Within B3PW91, ZnHfN2 in P3m1 is found to have a calculated minimum direct band gap of 4.096 eV. Within HSEsol, Zr3S2Se2Te2 in P-3m1 (under biaxial strain of +2% in the (0001) plane, other dimensions fixed) is found to have a calculated minimum direct band gap of 0.823 eV. Within PBEsol+D3(BJ), In2AlGaS4 in C2 is found to have a calculated minimum direct band gap of 0.676 eV. Within HSE06+D3(BJ), C10H12As2O8S2 in P-1 (remark: doubtful: the cell isn't fully relaxed) is found to have a calculated minimum direct band gap of 1.979 eV and a reciprocal of the direction-averaged inverse hole effective mass of 1.986 mₑ. MgZn2SeTe2 in P3m1 was studied in TPSSh, where its calculated minimum direct band gap equals 1.368 eV. C16Cl8N2 in P-1 was studied in r²SCAN+rVV10, where its calculated minimum direct band gap equals 1.259 eV. hafnium disulphide in P-3m1 (lattice fixed to that of HfSe2) was studied in HSE, where its calculated minimum direct band gap equals 2.873 eV. Within DFT-LDA, SrBi2O4 in R-3m is found to have a calculated minimum direct band gap of 2.525 eV. Within HSE, MgCd2Hg2Te5 in I-4m2 (uniaxial strain ε = -2% along [001]) is found to have a calculated minimum direct band gap of 1.003 eV, a strain-induced change in total energy of 1.096 meV/atom and an applied uniaxial stress (σ > 0 for tension) of -0.468 GPa. Within evGW@r²SCAN, stannous bromide in Pnma (uniaxial strain ε = -3% along [001]) is found to have a calculated minimum direct band gap of 3.865 eV. Experimentally, unstrained SnBr2 (Pnma) has a band gap of 3.4 eV. Within r²SCAN, In2SnF6 in C2/m is found to have a calculated minimum direct band gap of 2.670 eV. Within HSE06+D3, C6H4F8N2O6 in P-1 (at 0.5 GPa) is found to have a calculated minimum direct band gap of 6.372 eV.